First-principles data

amorphous Hf54Si31Ta15 oxide was studied in r2SCAN with HSE06's shift (remark: a learned potential made the glass), where its calculated Tauc gap equals 5.16 eV and its refractive index at 633 nm equals 1.884.
amorphous Si71Ca29 oxide was studied in r2SCAN with HSE06's shift (remark: a learned potential made the glass), where its calculated Tauc gap equals 6.44 eV and its refractive index at 633 nm equals 1.567.
amorphous aluminum silicon barium oxynitride (Al₀.₅₈Si₀.₃₅Ba₀.₀₇O₀.₈₂N₀.₅₄₇) was studied in r2SCAN with HSE06's shift (remark: a learned potential made the glass), where its calculated Tauc gap equals 4.79 eV and its refractive index at 633 nm equals 1.814.
Within r2SCAN with HSE06's shift, a-La₀.₄₆Hf₀.₂₁Y₀.₁₈Si₀.₁₅O₁.₆₈ (remark: a learned potential made the glass) is found to have a calculated Tauc gap of 5.50 eV and a refractive index at 633 nm of 1.985.
amorphous Sb23Ge16Se61 was studied in r2SCAN with HSE06's shift (remark: a learned potential made the glass; this method failed a lab check: Tauc gap, between like materials), where its calculated Tauc gap equals 1.52 eV.
Within r2SCAN with HSE06's shift, a-Ge₀.₄₇Se₀.₃₄Ga₀.₁₉ (remark: a learned potential made the glass; this method failed a lab check: Tauc gap, between like materials) is found to have a calculated Tauc gap of 0.820 eV.
Within r2SCAN with HSE06's shift, a-S₀.₅₁Si₀.₂₄Ge₀.₁₅Sb₀.₁ (remark: a learned potential made the glass; this method failed a lab check: Tauc gap, between like materials) is found to have a calculated Tauc gap of 1.41 eV.
amorphous silicon magnesium oxynitride (Si₀.₆₂Mg₀.₃₈O₀.₅₇₂N₀.₆₉₉) was studied in r2SCAN with HSE06's shift (remark: a learned potential made the glass), where its calculated Tauc gap equals 4.62 eV and its refractive index at 633 nm equals 1.839.
amorphous Hf38Zr29La21Al12 oxide was studied in r2SCAN with HSE06's shift (remark: a learned potential made the glass), where its calculated Tauc gap equals 5.40 eV and its refractive index at 633 nm equals 2.062.
amorphous aluminum hafnium lanthanum oxynitride (Al₀.₅₇Hf₀.₂₂La₀.₂₁O₁.₁₁₂N₀.₃₃₂) was studied in r2SCAN with HSE06's shift (remark: a learned potential made the glass), where its calculated Tauc gap equals 4.43 eV and its refractive index at 633 nm equals 1.987.
a-Al₀.₇₂Zn₀.₁₂B₀.₁₁Ba₀.₀₅O₁.₄₂ was studied in r2SCAN with HSE06's shift (remark: a learned potential made the glass), where its calculated Tauc gap equals 4.97 eV and its refractive index at 633 nm equals 1.695.
amorphous As37Ge13Sb8Te42 was studied in r2SCAN with HSE06's shift (remark: a learned potential made the glass; this method failed a lab check: Tauc gap, between like materials), where its calculated Tauc gap equals 0.640 eV.
Within r2SCAN with HSE06's shift, amorphous Ca40Si38Al22 oxynitride with 33% N (remark: a learned potential made the glass) is found to have a calculated Tauc gap of 4.98 eV and a refractive index at 633 nm of 1.800.
Within r2SCAN with HSE06's shift, a-Ti₀.₂₁Ge₀.₀₆La₀.₀₅Te₀.₆₈O₁.₉₇ (remark: a learned potential made the glass) is found to have a calculated Tauc gap of 3.53 eV and a refractive index at 633 nm of 2.164.
Within r2SCAN with HSE06's shift, amorphous Si38Mg36B26 oxide (remark: a learned potential made the glass) is found to have a calculated Tauc gap of 6.32 eV and a refractive index at 633 nm of 1.554.
a-Ti₀.₅₉La₀.₃₆Ta₀.₀₅O₁.₈₅ was studied in r2SCAN with HSE06's shift (remark: a learned potential made the glass), where its calculated Tauc gap equals 4.28 eV and its refractive index at 633 nm equals 2.214.
Within r2SCAN with HSE06's shift, amorphous yttrium silicon zirconium hafnium oxynitride (Y₀.₃₁Si₀.₂₄Zr₀.₂₄Hf₀.₂₁O₁.₄₃₅N₀.₂₇₃) (remark: a learned potential made the glass) is found to have a calculated Tauc gap of 4.18 eV and a refractive index at 633 nm of 2.065.
a-Al-Si-K-O (cation ratio Al:Si:K = 52:37:11) was studied in r2SCAN with HSE06's shift (remark: a learned potential made the glass), where its calculated Tauc gap equals 6.08 eV and its refractive index at 633 nm equals 1.544.
a-Se₀.₅₄Sb₀.₂₇In₀.₁₉ was studied in r2SCAN with HSE06's shift (remark: a learned potential made the glass; this method failed a lab check: Tauc gap, between like materials), where its calculated Tauc gap equals 0.894 eV.
a-Hf20.8Al12.3Y5.4O47.9N13.5 was studied in r2SCAN with HSE06's shift (remark: a learned potential made the glass), where its calculated Tauc gap equals 4.12 eV and its refractive index at 633 nm equals 2.103.
Within r2SCAN with HSE06's shift, a-As-S (50 at.% S, balance As) (remark: a learned potential made the glass; this method failed a lab check: Tauc gap, between like materials) is found to have a calculated Tauc gap of 1.78 eV.
amorphous Sb20Si16Se64 was studied in r2SCAN with HSE06's shift (remark: a learned potential made the glass; this method failed a lab check: Tauc gap, between like materials), where its calculated Tauc gap equals 1.80 eV.
a-Si32.9B4.9O40.4N21.8 was studied in r2SCAN with HSE06's shift (remark: a learned potential made the glass), where its calculated Tauc gap equals 5.06 eV and its refractive index at 633 nm equals 1.644.
Within r2SCAN with HSE06's shift, a-Al₀.₅₁Mg₀.₄₉O₁.₂₅ (remark: a learned potential made the glass) is found to have a calculated Tauc gap of 4.67 eV and a refractive index at 633 nm of 1.668.